DFT results

PW91 gives GeHfSi3Ti (C2) (+2.4% isotropic strain within the (001) plane) a computed bandgap of 0.00 eV.

PET-MAD-S 1.6 (machine-learned potential) gives MoO9W2 (Cmmm) a polycrystalline shear modulus in the Voigt-Reuss-Hill approximation of 111.0 GPa, a Hill-averaged Young's modulus of 272.7 GPa, a Poisson's ratio (Voigt–Reuss–Hill average) of 0.228, a polycrystalline longitudinal elastic wave velocity vl of 7.474 km s⁻¹, a transverse sound velocity vt of the polycrystalline aggregate of 4.435 km s⁻¹ and a Debye characteristic temperature from elastic data of 594.2 K.

Stillinger-Weber (force field) predicts that ordered ZnS0.5Se0.5 (P-4m2) (-1.5% isotropic strain within the (100) plane) has an energy relative to the unstrained structure of 4.084 meV atom⁻¹ and an average in-plane stress (σxx + σyy)/2 (tensile > 0) of -2.060 GPa.

MACE-MPA-0 (machine-learned potential) gives CaCd2PSb (P3m1) an elastic tensor component C44 of 20.51 GPa.